- TiCo in Pm-3m, #221, carbon in an interstitial position, minimum-energy position, 2 Co and 4 Ti around C, diamond as the C reservoir: r2SCAN meta-GGA (remark: not checked against measurements; run without spin, though r2SCAN and PBEsol would make the crystal ferromagnetic) solution energy (without zero-point energy) -1.22 eV
- Pd2Si in P-62m, #189, germanium in an interstitial position: optB86b-vdW on r²SCAN geometries (remark: not checked against measurements) solution energy (against bulk Ge) 0.34 eV
- Nb2N in P-31m, #162, hafnium-on-niobium substitution, rich limits from the elemental reference phases or the onset of spontaneous vacancy formation, neglecting secondary compound phases: r2SCAN meta-GGA (remark: not checked against measurements) solution energy (Nb-rich, Hf from bulk Hf) -0.64 eV, solution energy (N-rich, Hf from bulk Hf) -2.22 eV
- single Sn impurity in organosilicate low-k glass (SiCOH) with one methyl group for each three Si, q = +1 e, Fermi level in mid-gap, arithmetic mean over the global-minimum sites of the cells: r²SCAN+rVV10 on r²SCAN geometries (remark: not checked against measurements; the glass is a bond-switching model) solution energy (against bulk Sn) 2.34 eV, solution energy (against a free Sn atom) -1.05 eV
- TaSi2 in P6222, #180, palladium-on-silicon substitution: RPBE on r²SCAN geometries (remark: not checked against measurements) solution energy (against bulk Pd and bulk Si) 0.57 eV
- WSi2 in I4/mmm, Cd on Si's site: PBEsol on r²SCAN geometries (remark: not checked against measurements; may not be converged with the cell's size) solution energy (against bulk Cd and bulk Si) 2.70 eV
- TiSi2 in Fddd, #70, cadmium-on-titanium substitution, rich limits from the elemental reference phases or the onset of spontaneous vacancy formation, neglecting secondary compound phases: PBEsol on r²SCAN geometries (remark: not checked against measurements) solution energy (Ti-rich, Cd from bulk Cd) 4.05 eV, solution energy (Si-rich, Cd from bulk Cd) 2.05 eV
- MoN in Pnma, V on Mo's site, rich limits set by the pure elements or spontaneous vacancies, ignoring other compounds: RPBE on r²SCAN geometries (remark: not checked against measurements; the perfect host can distort, which makes this less sure) solution energy (Mo-rich, V from bulk V) -1.25 eV, solution energy (N-rich, V from bulk V) -1.69 eV